orthorhombic Cs2PdF3Cl (space group No. 38) / LC-ωPBE / cell volume per atom: 27.3 Å^3/atom
tetragonal CdCuOS (space group No. 129), (100) in-plane biaxial strain of +0.75% / DFT-HSE06 / cell volume per atom: 18.1 Å^3/atom
trigonal W3MoS5Se3 (space group No. 156) / HSE06+D3(BJ) / cell volume per atom: 17.5 Å^3/atom
orthorhombic ZnPb2S3 (space group No. 71) / DFT-r2SCAN / cell volume per atom: 23.1 Å^3/atom
orthorhombic GaAl2P3 (space group No. 31) / PET-OMat-S (machine-learned potential) / cell volume per atom: 20.9 Å^3/atom
rhombohedral ordered InAs0.8Sb0.2 (space group No. 160), 0.5 GPa / GFN1-xTB (tight binding) / cell volume per atom: 29.1 Å^3/atom
rhombohedral Cs2RbMg3H9 (space group No. 166), uniaxial strain ε = -2% along [11-20] / DFT-r2SCAN / cell volume per atom: 15.9 Å^3/atom
cubic CdY2Ag (space group No. 225) / DFT-r2SCAN / cell volume per atom: 25.0 Å^3/atom